nickel monosilicide (Pnma, no. 62), random distribution of Sn on the Si sublattice, 6.2 per 100 lattice sites, or 12% of the Si sites, atoms at rest, averaged over directions by PBEsol + Kubo-Greenwood (remark: the extrapolation to zero broadening is over 20% unsure) → ρ0 14.5 micro-ohm cm, specific residual resistivity of the defects ρ0/c 2.3 μΩ cm per % of sites
platinum dialuminide (Fm-3m, no. 225), random distribution of Al on the Pt sublattice, 5.8 per 100 lattice sites, or 17% of the Pt sites, atoms at rest, averaged over directions by PBEsol + Kubo-Greenwood (remark: spin-orbit coupling, which is left out, would probably raise it) → ρ0 16.1 micro-ohm cm, specific residual resistivity of the defects ρ0/c 2.8 μΩ cm per % of sites